crystal & symmetry & system & theory & remark & result \\
\hline
Ba2LaAg6 & P6/mmm & - & r2SCAN+SOC & - & density of states within about 0.2 eV of the Fermi energy 0.582 states/eV per atom \\
Co2AuSi4 & R-3m & Li substituting for Au, 1 in 4 & PET-OMAD-S (machine-learned potential) & - & substitution energy E$_{sub}$ 0.27 eV \\
LuMoO$_4$Cl & P$\bar{1}$, no. 2 & (001) face, t$_{film}$ = 13.0 Å & LDA & - & electron affinity χ 5.69 eV \\
W$_2$Mo$_2$S$_5$Te$_3$ & P3m1, no. 156 & neutral oxygen interstitial ($\mathrm{O_{i}}$), relative to the pure elements, supercell of 48 atoms & LDA & doubtful: it includes the strain energy of another functional's geometry & defect formation energy -1.78 eV \\
dihafnium nitride (Hf$_2$N) & Pnnm, no. 58 & (001) face, t$_{film}$ = 6.4 Å & HISS+SOC & - & computed band gap 0.00 eV \\
La-Y-Ag-Zn compound LaYAgZn & F$\bar{4}$3m, no. 216 & - & MACE-MPA-0 (machine-learned potential) & - & incompressibility 51 GPa \\
indium gold arsenide InAuAs$_2$ & C2/m, no. 12 & neutral gold vacancy ($\mathrm{V_{Au}}$), relative to the pure elements, supercell of 36 atoms & r²SCAN & - & defect formation energy 1.41 eV \\
molybdenum nitride Mo$_2$N$_3$ & Cm, no. 8 & neutral carbon interstitial ($\mathrm{C_{i}}$), 30-atom supercell, N-rich conditions & r2SCAN+D3(BJ)-ATM & doubtful: it includes the strain energy of another functional's geometry & defect formation energy 3.14 eV \\
hafnium titanium telluride Hf$_5$TiTe$_6$ & P$\bar{6}$2m, no. 189 & - & r²SCAN & - & computed band gap 0.00 eV \\
Rh-Pt compound Rh$_5$Pt & P$\bar{6}$2m, no. 189 & neutral platinum vacancy ($\mathrm{V_{Pt}}$), 36-atom simulation cell & r²SCAN & - & mean outward relaxation of the nearest neighbours around the defect -0.075 Å; largest displacement of a host atom 0.080 Å \\
Mg2Cd3HgS6 & Cm & As substituting for S (next to 3 Cd and 1 Mg), 1 in 18 & r2SCAN+rVV10 & - & total magnetic moment per cell 1 Bohr magnetons; maximum local spin moment 0.335 Bohr magnetons \\
K2LiBO3 & C2 & Be substituting for B, 1 in 4 & DD-r2SCANH & doubtful & computed largest gap near E$_F$ 4.928 eV \\
NaAlP2S6 & Fdd2 & Br substituting for S (site 2 of 3), 1 in 24 & HISS & - & computed largest gap near E$_F$ 1.799 eV; computed energy gap between occupied and unoccupied states 1.799 eV; total magnetic moment per cell 1 Bohr magnetons; maximum local spin moment 0.253 Bohr magnetons \\
CTa$_2$ & - & (11$\bar{2}$0) slab, thickness ~8 Å, Cr replacing the outermost Ta atoms & LDA & - & WF 4.47 eV \\
Cd$_3$ZnS$_3$Se & Amm2, no. 38 & cadmium-site mercury ($\mathrm{Hg_{Cd}}$) (next to 2 S and 2 Se), substitution level 1/12 & PBEsol & - & substitution energy E$_{sub}$ 0.84 eV \\
Ag-In-Sn compound Ag$_3$In$_4$Sn & P3m1, no. 156 & - & HSE06 & doubtful & density of states within about 0.4 eV of the Fermi energy 0.328 states/eV per atom \\